First-principles data

cubic Sc2O3 (Ia-3, #206), Sc_i | HSE | transition level ε(2+/3+) measured from the VBM: 4.01 eV | transition level ε(2+/3+) measured down from the CBM: 1.70 eV | transition level ε(+/2+) measured from the VBM: 4.86 eV | transition level ε(+/2+) measured down from the CBM: 0.85 eV | transition level ε(0/+) measured from the VBM: 5.24 eV | transition level ε(0/+) measured down from the CBM: 0.47 eV
tetragonal Cu2FeGeSe4(101) (I-42m, #121), terminated by a half layer of Ge, with Se beneath | r²SCAN | E_surf: 0.6 J/m²